DFT results

| Formula | Functional | Result |
|---|---|---|
| orthorhombic NbB (001)/hexagonal MnSb (10-11) junction | r2SCAN+rVV10 | work of separation 3.08 J/m²; shortest distance across 2.17 Å; contact potential -0.153 eV |
| orthorhombic Ca2SiO4 (010)/columbite-type CaNb2O6 (100) junction | r2SCAN+rVV10 with HSE06 band edges | valence offset (film less substrate) -0.459 eV; conduction offset (film less substrate) 0.186 eV |
| Fd-3m La2Zr2O7(110) on Pm-3m CsPbCl3(110) | r2SCAN+rVV10 with HSE06 band edges | valence offset (film less substrate) -1.55 eV; conduction offset (film less substrate) 2.45 eV |
| NiAs-type BeSe | r²SCAN | volume 15 Å³/atom |
| TiSi2 (001) (Cmcm)/monoclinic Sr2Ru3O10 (100) junction | r2SCAN+rVV10 | work of separation 2.90 J/m²; shortest distance across 1.68 Å; contact potential 0.359 eV |
| hexagonal BN (0001)/trigonal SrZn2As2 (0001) junction | r2SCAN+rVV10 | work of separation 0.419 J/m²; shortest distance across 2.92 Å; interface dipole -0.865 eV |
| Fm-3m MgO(100) on Pnma Li3PO4(101) | r2SCAN+rVV10 with HSE06 band edges | valence offset (film less substrate) 1.48 eV; conduction offset (film less substrate) 0.208 eV |
| fcc Ni (100)/monoclinic BiVO4 (010) junction | r2SCAN+rVV10 | shortest distance across 1.89 Å; interface dipole -0.419 eV |